DFT results

## gaseous InMe2(SiMe3)⁻, doublet, anion of: dimethyl(trimethylsilyl)indium
ωB97X-D3(BJ) results
Hirshfeld charge on In: 0.04 e
stockholder (Hirshfeld) charge on each methyl ligand: -0.35 e
Hirshfeld charge on the trimethylsilyl ligand: -0.34 e
Hirshfeld spin population on the In atom: 0.71
Hirshfeld spin population on each methyl ligand: 0.07
Hirshfeld spin population on the trimethylsilyl ligand: 0.15